Calculated properties

At the r2SCAN meta-GGA level, Ag2BiO3 (space group Pnn2) shows a highest polar longitudinal frequency of 516 cm-1.